- LiCdCl3 in C2/m: r2SCAN+D3(BJ) density 3.075 g/cm³, mean distance to the nearest neighbour 2.435 Å, lattice constant a 12.58 Å, lattice constant b 3.764 Å, lattice constant c 10.31 Å, β of the conventional cell 92.25 °